First-principles data

We ran DFT (PBEsol) on a VNbO4(100) slab (P-421m, #113) (4.7 Å film) and found that its surface energy per unit area is 1.1 J m-2.

We ran TASK on a Sn-on-Bi substitution (Sn_Bi) in LaBiAl2O6 (R3, #146) (1 in 4) and found that its total magnetization of the cell is 0.999 Bohr magnetons and its highest spin magnetic moment among all atomic sites is 0.411 Bohr magnetons.

When AgC2S2O6F6 (P-1, #2) is calculated with DFT-LDA, the N(E) within ~0.4 eV of EF is 0.142 states/eV per atom.

When a L12 VCo3(311) slab (6.3 Å film) is calculated with r2SCAN meta-GGA (remark: doubtful), the magnetization M is 0.6 μB/atom.

We ran r2SCAN meta-GGA on a FeRh2In(110) slab (Fm-3m, #225) (4.4 Å film) and found that its work function φ is 4.6 eV.

When neutral B in an interstitial position (B_i) in PdAuIn4 (P4/mmm, #123) (24-atom cell, from the pure elements) is calculated with HSE06 hybrid DFT (remark: doubtful: it includes the strain energy of another functional's geometry), the defect formation energy is 3.0 eV.

When K2Na3LiNi2O4 (C222) is calculated with HISS (remark: doubtful), the computed band gap Eg is 3.8 eV.

When Pt substituting for Ni in Fe3Ni (Pm-3n) (25% Pt) is calculated with PBEsol+DMFT, the largest long-lived d-shell local moment in the paramagnetic state is 2.080 Bohr magnetons and the largest instantaneous d-shell magnetic moment is 2.522 Bohr magnetons.

We ran DFT (PBEsol) on neutral N in an interstitial position (N_i) in Sc3Ag4Ge2 (P31m, #157) (27-atom cell, from the pure elements) and found that its defect formation energy is -0.6 eV.

We ran DFT (PBEsol) on a Mn2Fe4Ni(11-20) slab (R-3m, #166) (4.8 Å film) (remark: doubtful) and found that its N(E) within ~0.2 eV of EF is 1.420 states/eV per atom, its electron spin polarization in an energy window around EF is -0.61 % and its highest spin magnetic moment among all atomic sites is 3.151 Bohr magnetons.

We ran r²SCAN+D3(BJ)-ATM on a neutral vacancy on the In sublattice (V_In) (site 1 of 2) in In2Ga5AlP8 (P3m1, #156) (48-atom cell, from the pure elements) and found that its defect formation energy is 3.6 eV.

When a neutral S self-interstitial (S_i) in Ti2S3 (P-31c, #163) (40-atom cell, Ti-rich) is calculated with DFT (PBEsol), the defect formation energy is 4.5 eV.